{"compound": "SrYF₅ (strontium yttrium fluoride)", "space_group": "C2/c, monoclinic", "system": "F interstitial", "method": "HSE06 hybrid DFT", "charge-state transition level (+/0) referenced to the VBM [eV]": 0.80, "charge-state transition level (+/0) under the CBM [eV]": 8.69, "charge-state transition level (0/-) referenced to the VBM [eV]": 2.04, "charge-state transition level (0/-) under the CBM [eV]": 7.45}
{"compound": "CaMgSe₂ (calcium magnesium selenide)", "space_group": "R-3m, rhombohedral", "method": "r2SCAN with HSE06 band edges", "p-type doping limit above the VBM [eV]": -0.25, "n-type Fermi-level limit below the conduction band edge [eV]": 0.47}
{"compound": "Bi2NiCoO6", "space_group": "P21/c", "system": "(010) surface, ending in O over O and Bi", "method": "r2SCAN meta-GGA", "surface formation energy [J m⁻²]": 0.83}
{"compound": "Yb₈Si₁₁ (ytterbium silicide)", "space_group": "Imm2, orthorhombic", "system": "(001) facet, 2 Yb termination above 2 Si", "method": "r2SCAN meta-GGA", "work function [eV]": 2.24}
{"compound": "Sr2ZnS3", "space_group": "Pnma", "system": "Li on Sr's site, site 4c at 0.24 0.25 0.96, in the growth that favours it most", "method": "r2SCAN with HSE06 band edges", "remark": "further charges may be stable", "defect formation energy with EF halfway between the VBM and CBM [eV]": 0.11}
{"compound": "Al₂S₃ (aluminum sulfide)", "space_group": "R-3c, rhombohedral", "system": "(01-12) facet, S termination above Al", "method": "r2SCAN meta-GGA", "outward displacement of the outermost S atoms relative to the slab centre [angstrom]": 0.06}
{"compound": "LiMg4Os2H13", "space_group": "P63/mmc", "system": "H vacancy, site 2b at 0 0 0.25", "method": "r2SCAN with HSE06 band edges", "remark": "further charges may be stable", "charge-state transition level (+/0) referenced to the VBM [eV]": 3.16, "charge-state transition level (+/0) under the CBM [eV]": 1.43, "charge-state transition level (0/-) referenced to the VBM [eV]": 3.48, "charge-state transition level (0/-) under the CBM [eV]": 1.11}
{"compound": "Sr₃InRhO₆ (strontium indium rhodium oxide)", "space_group": "R-3c, rhombohedral", "system": "La atom occupying a Sr lattice site", "method": "r2SCAN with HSE06 band edges", "remark": "further charges may be stable", "free-to-bound emission linewidth at 300 K (hole capture in charge state 0) [eV]": 0.68}